{"formula": "InSbSe3", "sg": "Pnma", "xc": "r²SCAN+rVV10", "field gradient Vzz (In) [×10²¹ V/m²]": -4.44, "field gradient's asymmetry (In)": 0.94, "quadrupole coupling size (In) [MHz]": 82.9, "highest NQR line (In) [MHz]": 12.8, "field gradient Vzz (Sb) [×10²¹ V/m²]": -18.1, "field gradient's asymmetry (Sb)": 0.15}